DFT results

ramsdellite MnO2 (Pnma) / DFT (LDA) (remark: not the ground state) / calculated band gap: 0.6 eV; vs expt.: MnO2 (phase not stated): band gap 0.25 eV